Calculated properties

formula, space group, system, theory, remark, result
1T-HfS2, P-3m1, Re on Hf's site, HSE, -, "shortest Re–S separation, defect charge 0 2.45 Å; Re off-site displacement, q = 0 0.01 Å; shortest Re–S separation, defect charge -1 2.45 Å; Re off-site displacement, q = -1 0.05 Å"
HfO₂/SiO₂/Si(110), -, O atom (bonded to 2 Si at 1.63 to 1.64 Å with an angle of 136°; 5.8 Å from the defect's centre; 1.5 Å into the amorphous SiO2 from the SiO2/HfO2 interface nearest the channel's lower face) at interstitial H (charge +1; 0.2 Å into the amorphous SiO2 from the SiO2/HfO2 interface nearest the channel's lower face) in a stack, PBEsol ΔSCF on HSE06 geometries, atoms' shifts narrowly missed their lab check; one small model of the interface, O 1s core-electron binding energy (CEBE) minus its mean inside the amorphous SiO₂ on the channel's top face without the defect 0.26 eV; initial-state (ground-state) contribution to the O 1s CLS vs. the mean line in defect-free amorphous SiO₂ on the upper face of the channel 0.19 eV; final-state effect on the O 1s core-level shift relative to the mean O 1s line of pristine amorphous SiO₂ on the channel's upper face 0.07 eV